crystal  symmetry  case  theory  formation energy E_f [eV]
Na2CdSn  P6_3/mmc  neutral sodium monovacancy (VNa), 32-atom cell, chemical potentials of the pure elements  PET-MAD-S 1.6 (machine-learned potential)  0.78